Calculated properties

- Mo2S3Se (space group Pmn21, No. 31), neutral S vacancy (site 2 of 3), 24-atom cell, from the pure elements: rVV10 (remark: doubtful: it includes the strain energy of another functional's geometry) formation energy 2.85 eV
- PbCdTe2 (space group R-3m), neutral Cd-on-Te antisite, 28-atom cell, from the pure elements: DFT (LDA) formation energy 1.58 eV
- SiC7 (space group P-42m, No. 111), neutral H interstitial defect, under +0.8% of biaxial strain in the (001) plane, 32-atom cell, C-rich: MACE-MPA-0 (machine-learned potential) formation energy 0.89 eV
- ReNCl4 (space group I4), neutral O interstitial, 24-atom cell, from the pure elements: DFT-r2SCAN (remark: doubtful: it includes the strain energy of another functional's geometry) formation energy 0.41 eV
- GaAlO3 (space group R32, No. 155), neutral Ga vacancy, 40-atom cell, from the pure elements: DFT-r2SCAN formation energy 9.34 eV
- Sr2TiSnO6 (space group C2/m), neutral O vacancy (5-fold site), 30-atom cell, from the pure elements: DFT-PBE formation energy 3.82 eV
- TaWSi4 (space group C2/m, No. 12), neutral Si vacancy (next to 5 Si, 3 Ta and 2 W), 36-atom cell, from the pure elements: DFT-r2SCAN formation energy 2.89 eV
- CaS (space group R-3m, No. 166), neutral Ca vacancy, under +1.2% of biaxial strain in the (111) plane, 32-atom cell, Ca-rich: PET-OMat-S+D3(BJ) (machine-learned potential) formation energy 7.51 eV
- FeNiP (space group P-62m, No. 189), neutral Fe antisite on the Ni site, 27-atom cell, from the pure elements: DFT-PBEsol formation energy -0.01 eV
- BaMn2As2 (space group I4/mmm, No. 139), neutral Ba vacancy, 25-atom cell, from the pure elements: PET-OMat-S (machine-learned potential) formation energy 2.13 eV
- WMoSe4 (space group P-6m2, No. 187), neutral Se vacancy (next to 3 Mo), 24-atom cell, from the pure elements: MACE-MPA-0+D3(BJ) (machine-learned potential) formation energy 2.92 eV
- WMoSTe3 (space group P3m1, No. 156), neutral Mo vacancy, 24-atom cell, from the pure elements: DFT-PBE (remark: doubtful: it includes the strain energy of another functional's geometry) formation energy 3.47 eV
- tetragonal PbTiO3 (space group P4mm, No. 99), neutral Pb vacancy, 30-atom cell, from the pure elements: PET-MAD-S 1.6 (machine-learned potential) formation energy 4.49 eV
- In3P2As (space group P3m1, No. 156), neutral In antisite on the P site (site 2 of 4), 36-atom cell, from the pure elements: PBE+D3 (remark: doubtful: it includes the strain energy of another functional's geometry) formation energy 2.81 eV
- Hf2N2ClBr (space group R3m, No. 160), neutral Hf vacancy (site 2 of 2), 24-atom cell, from the pure elements: PBE+D3(BJ) formation energy 12.02 eV
- SiO2 (space group P1, No. 1), neutral Si vacancy (site 3 of 4), 24-atom cell, Si-rich: MACE-MPA-0 (machine-learned potential) formation energy 14.22 eV